Simulation summary

With vdW-DF2, we obtain for a neutral Ta_Mo center (site 2 of 2) in Ta2Mo2S7Te (P3m1) (36-atom supercell, elemental reference states) (remark: doubtful: it includes the strain energy of another functional's geometry) a defect formation enthalpy ΔHf of -0.44 eV.
Calculations on a neutral Hg-on-Se antisite (next to 3 Cd and 1 Hg) in PbCd2Hg2Se5 (P1) (30-atom cell, from the pure elements) with PBEsol yield a defect formation enthalpy ΔHf of 2.06 eV.
Calculations on a neutral V_Cu center (4-fold site) in CaCu2P2 (P4/nmm) (30-atom supercell, elemental reference states) with vdW-DF (remark: doubtful: it includes the strain energy of another functional's geometry) yield a defect formation enthalpy ΔHf of 0.69 eV.
With WC, we obtain for a neutral V_As center (next to 3 Ga and 1 In) in In3Ga4As2Sb5 (P1) (28-atom supercell, elemental reference states) (remark: doubtful: it includes the strain energy of another functional's geometry) a defect formation enthalpy ΔHf of 2.27 eV.